Calculated properties

crystal & symmetry & functional & electron effective mass at 11° from the b axis [m_0] & electron effective mass m* along a direction tilted 13° from the reciprocal axis a* [m_0] \\
\hline
C20H22N4O6S2 & P-1 & r²SCAN+rVV10 & 6.5 & 32 \\